With r2SCAN+rVV10, we obtain for the reaction N-[C6H12BO2]* + HfCl4 → N-HfCl3* + [C6H12BO2]Cl at a full inhibitor layer of pinacolborane (bound by HBpin + H* → BC6H12O2* + H2; 1.7 per nm²), less one molecule per cell, on a-Si3N4 with an areal density of 4.3 per nm² for NH2 and 4.3 per nm² for NH (1.16 nm² cell) (remark: one patch of a glass that a learned potential made; the slab has a lower form) an interatomic distance between the reacting boron and chlorine atoms at the transition state of 1.83 Å, an interatomic distance between the reacting hafnium and nitrogen atoms at the transition state of 2.16 Å, an interatomic distance between the reacting boron and nitrogen atoms at the transition state of 2.27 Å and an interatomic distance between the reacting hafnium and chlorine atoms at the transition state of 3.48 Å.